Calculated properties

Within HSE06 on r²SCAN geometries, a Ga atom (neighbours O at 1.78, 1.80 and 1.86 Å; nearest metal Zn at 2.88 Å; 1.83 Å from the defect) at an O vacancy (charge +1; the missing O was bonded to 1 Ga and 3 Zn; nearest metals Ga at 1.8 Å, Zn at 1.9 Å, Zn at 2.1 Å, Zn at 2.6 Å and Ga at 3.1 Å) in In-Ga-Zn oxide (amorphous, 1:3:6 metal atomic ratio) (remark: not checked against measurements; a learned potential made the glass; this method's Ga and In couplings were 30 to 70% too small in two measured radicals; the isotropic part lacks core polarization; this form is never the stable one in HSE06) is found to have an isotropic component of the ⁶⁹Ga hyperfine coupling tensor of 608 MHz, a ⁶⁹Ga principal hyperfine coupling (smallest in magnitude) of 561 MHz, a principal value of A(⁶⁹Ga) with the second-largest magnitude of 569 MHz and a largest-magnitude principal component of the gallium-69 hyperfine interaction of 693 MHz.
NH$_{2}$ adsorbed on bare TiSi$_{2}$(001), Strukturbericht type C54 (intact molecule, surface coverage 0.64 nm^-2) was studied in r²SCAN+rVV10 (remark: the thin slab distorts; the surface is metastable, as it has a lower form), where its shortest adsorbate–surface N–Ti distance equals 2.25 Å, its shortest adsorbate–surface N–Si distance equals 1.86 Å and its largest adsorption-induced change in N-H bond length equals -0.009 Å.
the surface reaction COOH(a) → CO(a) + OH(a) over Al-terminated TiAl(110) (γ phase) was studied in rev-vdW-DF2 (remark: not checked against measurements), where its reaction energy with each species adsorbed separately equals -1.38 eV.
Within ωB97X-D3(BJ), gaseous Pt(MeCp)Me2⁻ (singlet, anion of: dimethyl(methylcyclopentadienyl)platinum) is found to have a ZPE correction of 4.956 eV.